Compound, Space group, Case, Functional, Remark, Result
4H-SiC, -, "vacancy–N defect pair (V_C–N_C), global-minimum configuration found for each charge state", DFT (r2SCAN), not checked against measurements, "Ω_rel for q = +1 with E_F at the valence-band maximum -4.4 Å3; ΔV_rel (q = +1, E_F = E_C) -4.1 Å3; strain derivative of the defect formation energy, dE_f/dε, for biaxial tension in the (001) plane, q = +1, E_F at the VBM 110 meV/%; strain derivative of the defect formation energy for uniaxial stress along [100] (tensile strain positive), charge state +1, E_F at the VBM, minimum over defect orientations -10 meV/%; strain coefficient of the formation energy (tension positive) for uniaxial loading along [100] with free lateral relaxation, most positive over orientations, charge +1, Fermi level at E_V 131 meV/%"
corundum (Al2O3), -, "Al-site Cr (Cr_Al), global-minimum configuration found for each charge state", DFT (r2SCAN), not checked against measurements, "Ω_rel for q = -1 with E_F at the valence-band maximum 7.6 Å3; ΔV_rel (q = -1, E_F = E_C) -0.3 Å3"
Si, -, "Co interstitial defect (Co_i), global-minimum configuration found for each charge state", DD-r2SCAN, the spin is unsure, "V_rel (q = 0) 5.7 Å3; formation energy sensitivity to equibiaxial tensile strain in the (001) plane for the defect with charge 0, ∂E_form/∂ε -44 meV/%; slope of defect formation energy vs. axial tensile strain, uniaxial stress in the [110] direction, q = 0 -21 meV/%"
monoclinic HfO2, P21/c, "F on O's site next to Sn on Hf's site, in its lowest form at each charge", DFT (r2SCAN), not checked against measurements, "Ω_rel for q = +1 with E_F at the valence-band maximum -0.5 Å3; ΔV_rel (q = +1, E_F = E_C) 0.4 Å3; strain derivative of the defect formation energy, dE_f/dε, for biaxial tension in the (001) plane, q = +1, E_F at the VBM 32 meV/%; strain derivative of the defect formation energy under uniaxial tension along [100], charge state +1, Fermi level at the VBM 38 meV/%"
wurtzite AlN, P63mc, "B on Al's site next to Mg on Al's site, in its lowest form at each charge", hybrid DFT (HSE06), not checked against measurements, "Ω_rel for q = +1 with E_F at the valence-band maximum 1.5 Å3; ΔV_rel (q = +1, E_F = E_C) 8.5 Å3; strain derivative of the defect formation energy, dE_f/dε, for biaxial tension in the (001) plane, q = +1, E_F at the VBM -9 meV/%; strain derivative of the defect formation energy for uniaxial stress along [100] (tensile strain positive), charge state +1, E_F at the VBM, minimum over defect orientations -34 meV/%; strain coefficient of the formation energy (tension positive) for uniaxial loading along [100] with free lateral relaxation, most positive over orientations, charge +1, Fermi level at E_V 58 meV/%"
GaN, -, "vacancy–Ge defect pair (V_Ga–Ge_Ga), global-minimum configuration found for each charge state", DFT (r2SCAN), not checked against measurements, "Ω_rel for q = -1 with E_F at the valence-band maximum 0.7 Å3; ΔV_rel (q = -1, E_F = E_C) -5.0 Å3; strain derivative of the defect formation energy, dE_f/dε, for biaxial tension in the (001) plane, q = -1, E_F at the VBM -29 meV/%; strain derivative of the defect formation energy for uniaxial stress along [100] (tensile strain positive), charge state -1, E_F at the VBM, minimum over defect orientations -14 meV/%; strain coefficient of the formation energy (tension positive) for uniaxial loading along [100] with free lateral relaxation, most positive over orientations, charge -1, Fermi level at E_V -8 meV/%"
alpha-quartz SiO2, P3221, "Ga on Si's site, in its lowest form at each charge", HSEsol, not checked against measurements, V_rel (q = 0) 9.0 Å3
monoclinic Ga2O3, -, "vacancy–C defect pair (V_O–C_O), in the most stable geometry along its diffusion pathway", DFT (r2SCAN), a rival form or path lies close; not checked against measurements, V_rel (q = 0) 10.0 Å3
ZrHfO4, Pc, "Zn interstitial defect (Zn_i), chemically ordered alloy, most stable configuration on the diffusion path", hybrid DFT (HSE06), a rival form or path lies close; not checked against measurements, "Ω_rel for q = +2 with E_F at the valence-band maximum 14.1 Å3; ΔV_rel (q = +2, E_F = E_C) 17.6 Å3"